Calculated properties

GGA-PBE predicts that PtNiGeSi (P2₁/m) has a lattice constant a of 5.478 Å, a lattice constant b of 3.551 Å, a lattice constant c of 5.987 Å, a density of 10.11 g/cm³, a mean distance to the nearest neighbour of 2.359 Å and a β of the conventional cell of 90.20 °.
PBEsol+SOC predicts that the (100) surface plane of β-GeTe (6.0 Å film) (remark: doubtful: the cells may differ in a second way, such as a distortion that only some of them made, so their differences needn't come from the stated change) has an electron affinity of 3.49 eV. When GeTe (R3m) is measured, the electron affinity is 4.2 eV (2e+20 carriers per cm³, from Al-Al2O3-GeTe junction, tunnelling).
r2SCAN+rVV10 predicts that the (001) surface of CaBi2 (Cmcm) (6.8 Å film) has a work function of 4.01 eV.
GGA-PBEsol gives MgCd3Zn2O6 (P3m1) a bulk modulus of 158 GPa.
r²SCAN predicts that ordered Si₀.₅Ge₂.₅C (P-42m) (remark: doubtful) has a density of states within about 0.4 eV of the Fermi level of 0.079 states/eV per atom.
DFT-LDA predicts that a nanosheet of PbSn₃O₄ (P4mm) (2 layers) (remark: doubtful) has an electron affinity of 2.68 eV.
GGA-PBE predicts that NiFe (P-6m2) has a net moment of 1.57 μB/atom. When Fe0.5Ni0.5 (alloy, Fm-3m) is measured, the saturation moment per atom is 1.56 μB (single crystal, 300 K, disordered, volume magnetization).
GGA-PBEsol gives CoPt3Ni2 (P4/mmm) a lattice constant a of 2.669 Å, a lattice constant c of 10.84 Å, a density of 16.39 g/cm³, a mean distance to the nearest neighbour of 2.606 Å and a shortest distance between two atoms of 2.604 Å.
GGA-PBE predicts that Pt₂Pd₃ (Immm) has a volume of 15.4 Å³/atom.
GGA-PBEsol predicts that ScRu (R-3m) (under +2% of biaxial strain in the (111) plane) has a lattice constant a of 4.571 Å and a lattice constant c of 5.356 Å.
HSEsol gives ZrTiN2Cl2 (P2/m) a theoretical smallest direct gap of 2.598 eV.
GGA-PBE predicts that the (110) surface plane of WGeSi (I4mm) (13.8 Å film) has a work function of 4.33 eV.